Calculated properties

Na2GaAlO4 (space group #82) by DFT-PBEsol => elastic tensor component C33 69.62 GPa, elastic tensor component C44 58.41 GPa, VRH Poisson's ratio 0.301, longitudinal wave velocity of the polycrystalline aggregate 5.993 km/s, shear sound speed (polycrystalline) 3.196 km/s, θ_D from elastic constants 456.8 K
YWO4 (space group #65) by DFT-PBEsol => density of states N(E) averaged over approximately E_F ± 0.2 eV 0.426 states/eV per atom, G_H 71.40 GPa, Young's modulus (Voigt–Reuss–Hill average) 190.7 GPa, VRH Poisson's ratio 0.335, longitudinal wave velocity of the polycrystalline aggregate 6.309 km/s, shear sound speed (polycrystalline) 3.141 km/s
Li2MgBr4 (space group #65) by LAK => computed min. direct gap 5.588 eV
LiYTe2 (space group #160) by rVV10 => computed min. direct gap 1.936 eV
BaVPO6 (space group P312) by r²SCAN+D3(BJ) => enthalpy of formation -2.62 eV atom⁻¹
Li2MgI4 (space group #12) by LC-ωPBE (remark: without LO-TO splitting) => ω_max(Γ) 332 cm⁻¹
Mn2FeGe (space group #216) by PBEsol+DMFT => largest persistent d-electron local moment in the paramagnet 2.494 μB, largest instantaneous d-shell magnetic moment 2.885 μB
TaGe2 (space group #139) by SCAN => density of states N(E) averaged over approximately E_F ± 0.2 eV 0.265 states/eV per atom, avg. Fermi velocity v_F 8.227 10⁵ m/s
WPd2In (space group #123) by PET-MAD-S 1.6 (machine-learned potential) => G_H 64.91 GPa, Young's modulus (Voigt–Reuss–Hill average) 172.4 GPa, elastic tensor component C11 256.2 GPa, elastic tensor component C12 117.4 GPa, elastic tensor component C13 133.8 GPa, elastic tensor component C33 221.9 GPa
HfCuSn (space group #216), same cell size and shape as HfIrSn by SCAN => density of states N(E) averaged over approximately E_F ± 0.2 eV 0.500 states/eV per atom, avg. Fermi velocity v_F 5.759 10⁵ m/s
Pb2SnSe2Te (space group #164), +1.5% (10-10) biaxial strain by DFT (r2SCAN) => cell length c 10.97 Å, volumetric mass density 7.323 g/cm3, nearest-neighbor distance averaged over all atoms 3.095 Å, shortest Te–neighbor distance in the first coordination shell 3.247 Å, longest Te bond length in the first coordination shell 3.253 Å, strain perpendicular to the (10-10) plane -1.295 %
HfZrTiTe6 (space group #156) by hybrid DFT (HSE06) => density of states N(E) averaged over approximately E_F ± 0.2 eV 0.204 states/eV per atom
HfRuNiSi2 (space group I-4m2) by vdW-DF-C09 => density of states N(E) averaged over approximately E_F ± 0.2 eV 0.455 states/eV per atom
InGa2 (space group #166) by DFT-PBEsol => enthalpy of formation 0.10 eV atom⁻¹
ScHfN2 (space group P63/mmc) by DFT-PBEsol => bulk modulus K 236 GPa
RuRh2Pt (space group I-4m2), +1% uniaxial strain along [001] by DFT-PBEsol => density of states N(E) averaged over approximately E_F ± 0.2 eV 1.179 states/eV per atom, avg. Fermi velocity v_F 4.500 10⁵ m/s, strain energy 1.427 meV atom⁻¹, uniaxial tensile stress (negative in compression) 3.402 GPa